Crystal & Case & Theory & Remark & Oxygen-17 quadrupolar coupling C_Q [MHz] \\
\hline
low-density non-crystalline InGaZnO$_4$ (mass density 4.75 g/cm³) & O atom (bonded to 3 In at 2.08 to 2.12 Å), no defects, quench #6 & HSE06 on r2SCAN geometries & such values missed their lab check; a learned potential made the glass & 3.61 \\